Compound; Space group; System; Theory; Remark; Formation energy [eV]
Cd2MgS3; P3m1; neutral missing Mg atom, 24-atom cell, from the pure elements; PBEsol+D3(BJ); doubtful: it includes the strain energy of another functional's geometry; 5.99
HfZr3O8; I-42m; neutral O vacancy (next to 1 Hf and 1 Zr), 24-atom cell, from the pure elements; DFT-LDA; doubtful: it includes the strain energy of another functional's geometry; 6.62
MgY; P-6m2; neutral missing Y atom (next to 3 Mg and 9 Y), 24-atom cell, Mg-rich; DFT (r2SCAN); -; 0.88
CsRbSnI6; F-43m; neutral missing Rb atom, 36-atom cell, from the pure elements; DFT (PBE); doubtful: it includes the strain energy of another functional's geometry; 4.04
stannic oxide (SnO2); P3221; neutral missing O atom, 27-atom cell, Sn-rich; DFT (PBEsol); -; 0.08
willemite-II trisilicon tetranitride; -; neutral missing N atom, 28-atom cell, N-rich; DFT (PBE); doubtful: it includes the strain energy of another functional's geometry; 5.29
Ge5Si; R3; neutral Si vacancy (site 2 of 2), 24-atom cell, Si-rich; PET-OMat-S (machine-learned potential); -; 2.39
LiPd2Sn; Fm-3m; neutral missing Pd atom, 32-atom cell, from the pure elements; SCAN; doubtful: it includes the strain energy of another functional's geometry; 0.79
GeSi2N4; P21/m; neutral Cu interstitial, 28-atom cell, from the pure elements; DFT (PBE); -; 3.94
Na2Cd3S4; P-43m; neutral missing Na atom (site 2 of 2), 36-atom cell, from the pure elements; DFT (PBE); doubtful: it includes the strain energy of another functional's geometry; 3.43
GaAlAsSb; R3m; neutral As vacancy, 28-atom cell, from the pure elements; PET-OMat-S (machine-learned potential); -; 2.81
Hf3ZrO8; Pmm2; neutral missing Hf atom (site 2 of 2), 24-atom cell, from the pure elements; DFT (PBEsol); doubtful; 16.60
Be5O4S; R3m; neutral Be vacancy (site 4 of 5), 40-atom cell, from the pure elements; DFT-LDA; doubtful: it includes the strain energy of another functional's geometry; 3.47
InGaPAs; R3m; neutral P vacancy, 28-atom cell, from the pure elements; SevenNet-0+D3(BJ) (machine-learned potential); -; 1.55
ferroelectric lithium metatantalate; -; neutral missing O atom, 40-atom cell, from the pure elements; optB88-vdW; doubtful: it includes the strain energy of another functional's geometry; 6.90
tungsten disulphide (WS2); -; neutral S antisite on the W site in a sheet, 36-atom cell, W-rich; DFT (PBE); doubtful: it includes the strain energy of another functional's geometry; 7.69
Ni3IrGe2Si2; I4mm; neutral Si-on-Ge antisite (6-fold site), 32-atom cell, from the pure elements; DFT (r2SCAN); doubtful: it includes the strain energy of another functional's geometry; -0.54
Sc4AlN5; C2/m; neutral missing N atom (next to 6 Sc), 30-atom cell, from the pure elements; DFT-LDA; doubtful: it includes the strain energy of another functional's geometry; 4.31
TiNbAl6; C2/m; neutral H interstitial, 24-atom cell, from the pure elements; r2SCAN+rVV10; -; 0.18
Ba3Au2; R-3; neutral Ba vacancy (4-fold site), 30-atom cell, Ba-rich; DFT (r2SCAN); doubtful: it includes the strain energy of another functional's geometry; 1.05
OsRuAs4; P2/m; neutral missing As atom (next to 1 As, 2 Os and 1 Ru), 24-atom cell, from the pure elements; SevenNet-0 (machine-learned potential); -; 1.88
Bi3SbSeTe5; P1; neutral missing Bi atom (site 2 of 3), 30-atom cell, from the pure elements; r2SCAN+D3(BJ); doubtful: it includes the strain energy of another functional's geometry; 2.24
SiC; P3m1; neutral C vacancy (site 1 of 5), 40-atom cell, Si-rich; PET-OMat-S (machine-learned potential); -; 3.05
Al6P3As2Sb; C2; neutral P-on-As antisite, 36-atom cell, from the pure elements; DFT (PBEsol); -; -0.28